DFT results

Calculations on B1 InSb ((001) in-plane biaxial strain of +1.5%, no out-of-plane cell relaxation) with PBEsol yield a computed band gap of 0.00 eV. As measured, unstrained InSb (ZnS type, F-43m) has a band gap of 0.17 eV (298 K). Calculations on Ga₂MgNaGe₂ (P3m1) with PBEsol yield an energy of formation of -0.11 eV/atom. With r²SCAN, we obtain for chalcopyrite GaCuSe₂ (ε_biax = -1.2% in the (001) plane) an energy relative to the unstrained cell of 1.839 meV/atom and a mean in-plane stress, positive in tension of -1.073 GPa. Calculations on NiPtFeMn (Pmm2) (ε_biax = +1% in the (010) plane) with PET-OMat-S (machine-learned potential) yield a volume of 13.2 Å³/atom. With PBE, we obtain for AlCoMnNb (F-43m) a volume of 13.1 Å³/atom. Calculations on Sr₂BaCl₆ (P-6) (ε_biax = -3% in the (0001) plane) with PBEsol (remark: doubtful) yield a hole mass (harmonic mean over directions) of 1.190 m_e. Calculations on WMo3Se2Te6 (Pm) (+1% biaxial strain in the (001) plane) with HSE06@PBE yield a computed smallest direct gap of 1.329 eV. With PBEsol, we obtain for ordered AgInSe₀.₅Te₁.₅ (P1) a volume of 31.5 Å³/atom. With PET-MAD-S 1.6 (machine-learned potential), we obtain for ordered CdS₀.₅Se₀.₅ (P3m1) (+0.5% [11-20] uniaxial strain) a volume of 27.1 Å³/atom. With MACE-MPA-0 (machine-learned potential), we obtain for Nb₂CaPbO₆ (P4/mmm) a bulk modulus of 171 GPa. Calculations on AlSb (Cmcm) with revTPSS yield an energy of formation of 0.01 eV/atom. Experiment gives AlSb (zincblende, F-43m) a formation enthalpy of -50.4 kJ/mol (298.15 K). With PET-MAD-S 1.6 (machine-learned potential), we obtain for SnH2 (Fm-3m) a longitudinal speed of sound in a polycrystal of 3.576 km/s, a transverse speed of sound in a polycrystal of 1.467 km/s and an elastic Debye temperature of 212.0 K.